Calculated properties

According to mBEEF, a neutral Mn-on-Ga antisite in Mn2FeGa in P4/mmm (32-atom cell) (remark: doubtful) has a mean density of states in a window of roughly ±0.4 eV centred on E_F of 0.703 states/eV per atom, a near-E_F spin polarization of 14.13 %, a total spin moment per cell of 55.13 μB and a highest spin moment of any atom of 3.238 μB.